Task: estimate the r2SCAN+rVV10 result for a single rhenium atom on the (100) face of iridium.
Answer: closest Ir separation at the diffusion saddle point (lowest-barrier hop) 2.29 angstrom, adatom height at the transition state of the easiest hop, relative to the clean surface's outermost atom 1.79 angstrom, atoms-in-molecules (AIM) charge at the saddle point of the minimum-barrier hop 0.45 e and magnitude of the adatom's Hirshfeld magnetic moment (spin only) at the easiest hop's transition state 1.74 Bohr magnetons